Computed values

Crystal & Space group & Case & Method & Remark & ΔE_sub [eV] \\
\hline
HfZr2TiSi8 & Amm2 & Ta(Zr) center, 1 in 8 & TM & doubtful: it includes the strain energy of another functional's geometry & 1.1 \\
RhPt3Al4 & R3 & Pd substituting for Pt, 1 in 12 & DFT-HSE06 & - & 0.2 \\
Ti5Si3 & P63/mcm & Fe(Si) center, 1 in 12 & DFT (LDA) & doubtful: it includes the strain energy of another functional's geometry & 2.3 \\
Cd2STe & P3m1 & N substituting for S (site 2 of 3), 1 in 9 & r²SCAN+D4 & doubtful: it includes the strain energy of another functional's geometry & 3.7 \\
CaAl2O4 & P21/m & Ni(Ca) center, 1 in 4 & TM & doubtful: it includes the strain energy of another functional's geometry & 6.2 \\
Ta3CN2 & P-6m2 & S substituting for N (site 1 of 2), 1 in 16 & DFT-r2SCAN & - & 1.6 \\
SiO2 & Ama2 & H substituting for O (site 1 of 3), 1 in 32 & DFT-PBEsol & - & 6.7 \\
AuAg2 & Immm & Cu(Au) center, 1 in 9 & DFT-HSE06 & - & 0.4 \\